Computed values

α-Ta5Si3 (I4/mcm), dilute V solute; GGA-PBEsol; enthalpy of dissolution per V atom: -0.99 eV; solution energy of V at the solubility limit: 0.19 eV; V-induced volume change per dopant atom: -5.0 Å³
Fe5Ir4 (I4/mmm), dilute V solute; r²SCAN; enthalpy of dissolution per V atom: -0.90 eV; solution energy of V at the solubility limit: 0.49 eV; V-induced volume change per dopant atom: 1.2 Å³
Hf5N2 (C2/c), dilute V solute; r²SCAN; enthalpy of dissolution per V atom: 0.73 eV; solution energy of V at the solubility limit: 0.87 eV; V-induced volume change per dopant atom: -5.8 Å³